DFT-PBEsol gives MgBeSe2 (I-42d, No. 122) a calculated band gap of 2.60 eV.
HSE12s predicts that TiZr2TaSe8 (C2/m, No. 12) has an average DOS within approximately ±0.4 eV of the Fermi level of 0.278 states/eV per atom.
DFT-r2SCAN predicts that SrZnIn2Sn (I4mm, No. 107) has a length of lattice vector a of 4.780 Å, a cell length c of 11.63 Å, a density of 6.268 g/cc, an average distance from each atom to its closest neighbor of 2.861 Å and a shortest interatomic distance of 2.621 Å.
DFT-r2SCAN gives the (110) surface of Bi2Ti2O7 (C2/m) (5.6 Å film) a valence band maximum below the vacuum level of 6.92 eV.
DFT-HSE06 predicts that La3AgO6 (P2/m, No. 10) (remark: doubtful) has a calculated max. energy gap near EF of 2.440 eV.
BLYP predicts that ordered MgS0.5Te0.5 (I-42d, No. 122) has a calculated direct gap Eg,dir of 2.342 eV.
r²SCAN+D3(BJ) predicts that a neutral S vacancy in Hg2SO4 (P2/c, No. 13) (28-atom simulation cell) (remark: doubtful: the result may have an error that comes from the set-up or the analysis) has an average outward displacement of the defect's nearest neighbors of -0.631 Å.
DFT-HSE06 predicts that a neutral C vacancy in Ge3Si2C (P3m1, No. 156) (24-atom simulation cell) has an average DOS within approximately ±0.4 eV of the Fermi level of 0.133 states/eV per atom.
HSE06+D3(BJ) gives Ga at the Re position (next to 4 S and 2 Se) in MoReS3Se (Pmm2, No. 25) (1 of 4 replaced) (remark: doubtful: it includes the strain energy of another functional's geometry) a substitution energy of 1.39 eV.
DFT-HSE06 gives ordered LaP0.2As0.8 (010) (Immm, No. 71) (12.2 Å thin film) (remark: doubtful: this k-mesh is coarse for a metal) a valence band maximum below the vacuum level of 3.89 eV.
MACE-MPA-0 (machine-learned potential) gives a neutral Ti vacancy (site 1 of 2) in ZrTi4Fe5 (P4/mmm) (40-atom cell, from the pure elements) an E_form of 3.87 eV.
AM05 predicts that BaMg2Ga6 (Immm, No. 71) has an average DOS within approximately ±0.2 eV of the Fermi level of 0.314 states/eV per atom.
DFT-HSE06 predicts that a neutral F interstitial in Ga6AlAs7 (C2) (56-atom cell, from the pure elements) (remark: doubtful: it includes the strain energy of another functional's geometry) has an E_form of -1.78 eV.
DFT-r2SCAN predicts that CuAl5 (101) (P4/mmm, No. 123) (5.4 Å thin film) has a surface energy per unit area of 1.11 J m⁻².
DFT-PBEsol gives the (110) surface of Rh5Zn4Si (P4/mmm) (4.2 Å film) a surface energy per unit area of 1.99 J m⁻².
optB88-vdW gives ZrS2 (100) (P21/m, No. 11) (14.4 Å thin film) an electron affinity of 5.13 eV.
DFT (LDA) gives ZrPdAg (P63/mmc) an average DOS within approximately ±0.2 eV of the Fermi level of 0.691 states/eV per atom.
DFT-r2SCAN gives AuGaTe3 (010) (P-1, No. 2) (6.4 Å thin film) a calculated band gap of 0.33 eV.
DFT-r2SCAN gives Cs2MgCl4 (100) (I4/mmm, No. 139) (10.1 Å thin film) an electron affinity of 0.94 eV.
DFT-PBEsol predicts that ordered Ga0.6Al0.4P (Imm2, No. 44) has an average volume per atom of 20.3 Å³ per atom.
r²SCAN+D3(BJ) predicts that Br at the Te position in Hf3S3Se2Te (P3m1, No. 156) (1 of 4 replaced) has an average DOS within approximately ±0.4 eV of the Fermi level of 0.236 states/eV per atom.
LAK predicts that Te at the P position (next to 3 Nb and 3 Ta) in TaNbMoP3 (P3m1, No. 156) (1 of 12 replaced) (remark: doubtful: it includes the strain energy of another functional's geometry) has a substitution energy of 2.74 eV.
DFT-PBEsol predicts that EuCuGa3 (100) (I4mm, No. 107) (4.2 Å thin film) (remark: not the ground state) has a work function of 4.14 eV.
DFT-HSE06 gives the neutral O interstitial in Pb3CdSn2Te6 (Pm, No. 6) (24-atom simulation cell) an average DOS within approximately ±0.4 eV of the Fermi level of 0.290 states/eV per atom.